LaLiH2F2 (R3m), under 8 GPa by PBE+D3 -> volume 11 Å³/atom
ZrSi2CGe2 (P3m1) by PET-OMAD-S (machine-learned potential) -> volume 16 Å³/atom
GaIn3As3Sb (Pmm2) by PBEsol -> volume 28 Å³/atom
CsAgMgSe2 (P-4m2) by r²SCAN -> volume 31 Å³/atom